Computed values

## Cs2PdH2 (space group Pnnm), (001) surface, 16.3 Å film
hybrid DFT (HSE06) results
conduction band minimum below the vacuum level: 0.9 eV

## YScN2 (space group I41/amd), (110) surface, 6.6 Å film
DFT (PBEsol) results
ionization potential (IP): 3.1 eV

## Pt₆MoMg (space group P4/mmm, no. 123)
r2SCAN+SOC results
electronic density of states near the Fermi level (within about 0.4 eV): 0.650 states/eV per atom

## Sn₂Pd₆P (space group P31m, no. 157), arsenic substitutional on tin, substituted fraction x = 1/12
optPBE-vdW results
remark: doubtful: it includes the strain energy of another functional's geometry
substitutional energy: 0.8 eV